Calculations on Ta(NMe2)5 adsorbed on fluorinated bixbyite Y2O3(111), with 3.1 bridging F per nm² (molecular adsorption, coverage 0.52 nm⁻²) with r2SCAN+rVV10 yield a length of the shortest adsorbate-to-surface N-Y bond of 2.63 Å, a length of the shortest adsorbate-to-surface Ta-F bond of 2.27 Å, a largest-magnitude change in Ta-N bond length on adsorption (signed) of 0.226 Å, a largest-magnitude change in C-N bond length on adsorption (signed) of 0.023 Å and a largest-magnitude change in C-H bond length on adsorption (signed) of 0.010 Å.